First-principles data

crystal	symmetry	functional	remark	heat of formation [eV atom⁻¹]
Ag2CdSnS2Se2	Fmm2	HSE06	-	-0.4
Rh-Ni-Al compound Rh2NiAl	P4/mmm	HSE06	-	-0.6
KZnAs (potassium zinc arsenide)	P4/nmm	r²SCAN	-	-0.6
SrYCuS3	Cmcm	PBEsol	-	-1.8
ZrAuIn	P63/mmc	HSE06	doubtful: it includes the strain energy of another functional's geometry	-0.5
TaW2CN2	Amm2	r²SCAN	-	-0.5
HfMo2SiC4	P3m1	LAK	-	0.0
LaNaSeTe	R-3m	SevenNet-l3i5 (machine-learned potential)	-	-1.5
Sr2ZrTiO6 (strontium zirconium titanium oxide)	Pm	r²SCAN	-	-3.4
Ni-Au-Cu compound Ni2AuCu3	P4/mmm	PBEsol	-	0.0
BeZn2CdSe4 (beryllium zinc cadmium selenide)	P-42m	PET-OMAD-S+D3(BJ) (machine-learned potential)	-	-0.6
LaInSe2 (lanthanum indium selenide)	P2_1/m	PBEsol	-	-1.4
Cd5SSeTe3	R3m	LAK	doubtful: it includes the strain energy of another functional's geometry	-0.7
Sr2AgCuAs2 (strontium silver copper arsenide)	P-6m2	PBEsol	-	-0.8
PbPtO4 (lead platinum oxide)	P2/m	PBEsol	-	-0.7
Mo-Bi compound Mo3Bi	Pm-3n	r²SCAN	-	0.5